First-principles data

With PET-OMat-S (machine-learned potential), we obtain for TaFeF6 (Fm-3m) a wavenumber of the lowest-lying optical phonon at the Brillouin zone centre (negative if imaginary) of 52.05 cm⁻¹. Calculations on Li4Cl3Br (Pm-3m) (+2.4% biaxial strain in the (001) plane) with PET-OMat-S (machine-learned potential) yield a wavenumber of the lowest-lying optical phonon at the Brillouin zone centre (negative if imaginary) of -44.72 cm⁻¹. Calculations on HfNa2TeO6 (R-3) with HISS+SOC (remark: without LO-TO splitting) yield a highest Γ-point phonon frequency of 924 cm⁻¹. With PBEsol, we obtain for Ni2CuAl3 (Imma) an atomic volume of 14.0 Å^3/atom. With CHGNet 0.3.0 (machine-learned potential), we obtain for PbSnSSe (R3m) (+0.8% uniaxial strain along [1-100]) a wavenumber of the lowest-lying optical phonon at the Brillouin zone centre (negative if imaginary) of 15.79 cm⁻¹. With MACE-MPA-0 (machine-learned potential), we obtain for Cu2AgZn (P4/mmm) a bulk elastic modulus of 104 GPa. Calculations on Mn2NbTi (P4/mmm) with r²SCAN+rVV10 yield a mean density of states in a window of roughly ±0.2 eV centred on EF of 0.547 states/eV per atom, a ⟨vF⟩ of 4.721 10⁵ m/s, a spin polarization P close to the Fermi level of -51.43 % and a largest local magnetic moment (spin contribution) of 0.784 μB. Calculations on V4I3Br5 (Cm) with r²SCAN+rVV10 (remark: not the ground state; doubtful) yield a CBM effective mass of 2.55 m₀. With LDA, we obtain for Sr2OIBr (Ima2) (remark: doubtful: it includes the strain energy of another functional's geometry) an E_form of -2.61 eV per atom. With HSEsol, we obtain for L12 Pt3Cr a wavenumber of the lowest-lying optical phonon at the Brillouin zone centre (negative if imaginary) of 128.4 cm⁻¹. Calculations on Ge2PtSe5S (Cm) with r²SCAN-L (remark: doubtful: it includes the strain energy of another functional's geometry) yield an E_form of -0.28 eV per atom. With HSE06+D3(BJ), we obtain for Nb3S2 (I4/mmm) a VRH shear modulus G of 101.1 GPa, a Young's modulus (Voigt–Reuss–Hill average) of 251.6 GPa, an elastic constant C11 of 373.6 GPa, an elastic constant C12 of 144.3 GPa, an elastic constant C13 of 84.76 GPa and an elastic constant C33 of 198.8 GPa. With HSE06, we obtain for Sn2Ag2CaBa (Imm2) (-2.25% (100) biaxial strain, out-of-plane dimension fixed) a mean density of states in a window of roughly ±0.2 eV centred on EF of 0.223 states/eV per atom, an E(ε) − E(0) of 9.011 meV per atom and an average in-plane stress (tensile positive) of -2.432 GPa. Calculations on NiK2Sr2O2S2 (I4/mmm) (in the Sr2K2NiO2Se2 lattice) with PBEsol (remark: without LO-TO splitting) yield a highest Γ-point phonon frequency of 350 cm⁻¹. Calculations on SnNiLa2 (R3m) with vdW-DF yield an E_form of -0.30 eV per atom. With PBEsol, we obtain for Pd5Mn (Cmmm) an E_form of -0.13 eV per atom.